TaVSi(001) surface [Pnma] (3.9 Å thick) was studied in DFT-r2SCAN, where its computed E_g equals 0.00 eV.
Zr2ZnAl(100) surface [I4/mmm] (8.6 Å thick) was studied in DFT-HSE06, where its computed E_g equals 0.00 eV.
A (100) film of W5Mo4 (about 9 Å thick, with tantalum in place of the outermost tungsten) was studied in MGGAC, where its computed E_g equals 0.00 eV.
Within DFT-HSE06, TiV2WSi2 [Pm] is found to have a computed E_g of 0.00 eV.
Within PBEsol+DMFT, the (10-10) surface of Cr3Fe3GeAs2 [P-62m] (5.1 Å film) is found to have a computed E_g of 0.00 eV.
Ca2PdAu [Cmmm] was studied in DFT (LDA), where its computed E_g equals 0.00 eV.
A sheet of HfTa2Te6 [C2/m] (2 ML) was studied in optPBE-vdW, where its computed E_g equals 0.00 eV.
SrHN(001) surface [Cmcm] (8.1 Å thick) was studied in HISS, where its computed E_g equals 2.48 eV.
Within DFT-HSE06, LaTi2Ga4(101) surface [I4/mmm] (12.7 Å thick) is found to have a computed E_g of 0.00 eV.
Within DFT-HSE06, the (11-20) surface of Sc4GaAlN2 [P-6m2] (4.8 Å film) is found to have a computed E_g of 0.00 eV.
Hf3ZrNi4Ga2Bi2 [C2] was studied in HSEsol, where its computed E_g equals 0.48 eV.
Within HISS, RbLi2F3(100) surface [Immm] (5.8 Å thick) is found to have a computed E_g of 8.34 eV.
Within DFT-HSE06, ScFe4As2(100) surface [P4_2/mnm] (6.9 Å thick) is found to have a computed E_g of 0.00 eV.
CmCdO2 [P4/mmm] was studied in DFT-HSE06 (remark: doubtful), where its computed E_g equals 0.00 eV.
Within DFT-HSE06, the (100) surface of TaNb7 [I4/mmm] (11.6 Å film) is found to have a computed E_g of 0.00 eV.
Within DFT-HSE06, AgCu3(110) surface [P4/mmm] (7.6 Å thick) is found to have a computed E_g of 0.00 eV.
MgHf2S4(001) surface [C2/m] (11.0 Å thick) was studied in DFT-HSE06, where its computed E_g equals 0.00 eV.
In3Sn(111) surface [Pm-3m] (8.1 Å thick) was studied in DFT-HSE06, where its computed E_g equals 0.00 eV. Experiment gives bulk In3Sn (I4/mmm) a band gap of 0 eV (a metal, no gap).
A sheet of NbSn2S4Se2 [C2/m] (layer count 1) was studied in HSE06+D3(BJ), where its computed E_g equals 0.00 eV.
Al [R-3m] was studied in vdW-DF-cx, where its computed E_g equals 0.00 eV. In the lab, Al (Fm-3m) shows a band gap of 0 eV (a metal, no gap).
A sheet of 1T-tantalum carbosulfide (2 ML) was studied in r²SCAN+rVV10, where its computed E_g equals 0.00 eV.
K2PuCl6(110) surface [C2/m] (5.9 Å thick) was studied in DFT-HSE06, where its computed E_g equals 3.37 eV.
Sr3SiCl2(010) surface [Immm] (13.2 Å thick) was studied in HISS, where its computed E_g equals 0.73 eV.
SrPtAuSn2(100) surface [P4/nmm] (7.0 Å thick) was studied in DFT-HSE06, where its computed E_g equals 0.00 eV.
Within HISS, ScIrGa(100) surface [Pnma] (12.6 Å thick) is found to have a computed E_g of 0.00 eV.
ScZr4Cu [P4/mmm] was studied in DFT-HSE06, where its computed E_g equals 0.00 eV.
Rb2NaRhCl6(10-10) surface [P-3m1] (12.0 Å thick) was studied in HSEsol, where its computed E_g equals 3.59 eV.
Within DFT-HSE06, Au3Sb2(010) surface [Pbam] (8.4 Å thick) is found to have a computed E_g of 0.00 eV.
CsKAgSb(110) surface [Ama2] (5.1 Å thick) was studied in DFT-HSE06, where its computed E_g equals 0.63 eV.
Within PBE0, Zr2SO3I4 [P1] is found to have a computed E_g of 3.82 eV.
Within DFT-HSE06, MoInO4(001) surface [P2_1/c] (3.6 Å thick) is found to have a computed E_g of 2.23 eV.
The (100) surface of Mg2ZnO3 [Cmc21] (14.7 Å film) was studied in HSEsol, where its computed E_g equals 4.07 eV.